First-principles data

LDA predicts that cubic VSi (P2$_1$3) has a volume of 12.7 Å³ per atom.

r2SCAN gives trigonal Ni$_2$Ag$_4$Cu$_3$Sn$_3$ (P3m1) a volume of 16.0 Å³ per atom.

rVV10 gives C10H6Te2 (P-1) (at 0.5 GPa) a calculated smallest direct gap of 1.859 eV.

PBEsol predicts that orthorhombic InGaPAs (Pmm2) ((001)-plane biaxial strain: -0.8%) has a mean electron mass of 0.03 electron masses.